Computed values

a CeMg(110) slab (Pm-3m, #221) (16.0 Å slab) was studied in PBEsol, where its surface energy equals 1.00 J/m2. YCo2Ir3 (Cmmm) was studied in PBEsol, where its density of electronic states g(E) within roughly 0.4 eV on either side of the Fermi level equals 1.480 states/eV per atom.